Within GFN1-xTB (tight binding), B7N4P3 (Imm2) is found to have a shear modulus (Hill average) of 207.6 GPa, a Young's modulus (Hill average) of 490.6 GPa, a Poisson's ratio (Hill average) of 0.181 and a Vickers hardness (empirical estimate) of 31.35 GPa. Within PET-OMat-S (machine-learned potential), Co4Ni (I4/m) is found to have a shear modulus (Hill average) of 94.65 GPa, a Young's modulus (Hill average) of 239.4 GPa, an elastic constant C11 of 275.0 GPa, an elastic constant C12 of 105.0 GPa, an elastic constant C13 of 131.0 GPa and an elastic constant C33 of 240.6 GPa. Within PET-OMat-S (machine-learned potential), TaNbPt2Si2 (Pmn21) is found to have a shear modulus (Hill average) of 86.25 GPa, a Young's modulus (Hill average) of 228.3 GPa, a highest zone-centre vibration of the computed cell of 417.2 cm⁻¹, an energy of mixing from NbPtSi and TaPtSi in the Pnma structure of -2.528 meV/atom, a Poisson's ratio (Hill average) of 0.324 and a longitudinal speed of sound in a polycrystal of 5.049 km/s. Within EAM (force field), Ni10TaTi (C2/m) is found to have a shear modulus (Hill average) of 77.90 GPa, a Young's modulus (Hill average) of 204.1 GPa, a highest zone-centre vibration of the computed cell of 354.9 cm⁻¹, an energy of mixing from TaNi5 and TiNi5 in the Cmmm structure of 4.297 meV/atom, a Poisson's ratio (Hill average) of 0.310 and a longitudinal speed of sound in a polycrystal of 5.404 km/s. Within PET-OMat-S (machine-learned potential), CuFeSb (P4/nmm) is found to have a shear modulus (Hill average) of 43.07 GPa, a Young's modulus (Hill average) of 111.8 GPa, an elastic constant C11 of 138.2 GPa, an elastic constant C12 of 87.08 GPa, an elastic constant C13 of 54.71 GPa and an elastic constant C33 of 160.7 GPa. Within SevenNet-l3i5 (machine-learned potential), AgCuNiSn (Ama2) is found to have a shear modulus (Hill average) of 21.26 GPa, a Young's modulus (Hill average) of 59.77 GPa, a Poisson's ratio (Hill average) of 0.406, a longitudinal speed of sound in a polycrystal of 3.796 km/s, a transverse speed of sound in a polycrystal of 1.514 km/s and an elastic Debye temperature of 204.3 K. CrPt3 (P6_3/mmc) was studied in MACE-MPA-0 (machine-learned potential), where its shear modulus (Hill average) equals 94.23 GPa, its Young's modulus (Hill average) equals 248.9 GPa, its elastic constant C11 equals 393.5 GPa, its elastic constant C12 equals 178.6 GPa, its elastic constant C13 equals 144.7 GPa and its elastic constant C33 equals 365.5 GPa. Within PET-OMat-S (machine-learned potential), CS3Y4 (I4/mmm) is found to have a shear modulus (Hill average) of 59.96 GPa, a Young's modulus (Hill average) of 148.3 GPa, an elastic constant C11 of 228.8 GPa, an elastic constant C12 of 28.31 GPa, an elastic constant C13 of 32.45 GPa and an elastic constant C33 of 202.5 GPa. Within DFT-PBEsol, AgAuSb2Sn2 (P-4m2) is found to have a shear modulus (Hill average) of 6.86 GPa, a Young's modulus (Hill average) of 19.94 GPa, an energy of mixing from AgSnSb and AuSnSb in the F-43m structure of 0.987 meV/atom, a Poisson's ratio (Hill average) of 0.453, a longitudinal speed of sound in a polycrystal of 3.064 km/s and a transverse speed of sound in a polycrystal of 0.896 km/s. AuCuHfZn (F-43m) was studied in PET-OMat-S (machine-learned potential), where its shear modulus (Hill average) equals 22.10 GPa, its Young's modulus (Hill average) equals 62.79 GPa, its elastic constant C11 equals 142.3 GPa, its elastic constant C12 equals 127.0 GPa, its elastic constant C44 equals 43.34 GPa and its Poisson's ratio (Hill average) equals 0.421. Ag2Sn3Se8 (C2/m) was studied in PET-MAD-S 1.6 (machine-learned potential), where its shear modulus (Hill average) equals 15.07 GPa, its Young's modulus (Hill average) equals 40.32 GPa, its Poisson's ratio (Hill average) equals 0.338, its longitudinal speed of sound in a polycrystal equals 3.248 km/s, its transverse speed of sound in a polycrystal equals 1.608 km/s and its elastic Debye temperature equals 180.5 K. Within PET-OMat-S (machine-learned potential), BaCoRhGe2 (I-4m2) is found to have a shear modulus (Hill average) of 33.41 GPa, a Young's modulus (Hill average) of 84.69 GPa, an elastic constant C11 of 118.5 GPa, an elastic constant C12 of 49.10 GPa, an elastic constant C13 of 45.63 GPa and an elastic constant C33 of 61.74 GPa.